pristine 4H-SiC(112̄0) slab after HCl adsorption at 14.9 per nm², cell area 1.07 nm² by r2SCAN+rVV10 (remark: a rebuilt layer, which a real surface needn't reach; from a provisional projection) => average ICOHP of the Cl-Si bonds for added Cl coordinated to 1 Si -7.45 eV, mean ICOBI per Cl–Si bond, added Cl with 1 Si neighbours 0.87
Si(111)-(2×2) with adatoms and rest atoms, originally bare, with an adsorbed HCl density of 7.8 nm⁻², cell area 1.53 nm² by r2SCAN+rVV10 (remark: a rebuilt layer, which a real surface needn't reach; from a provisional projection) => average ICOHP of the Cl-Si bonds for added Cl coordinated to 1 Si -7.21 eV, mean ICOBI per Cl–Si bond, added Cl with 1 Si neighbours 0.89